Calculated properties

- Zn2SnSiN4 (space group I-4, No. 82), -1% isotropic strain within the (001) plane: DFT-PBEsol static dielectric constant 11.1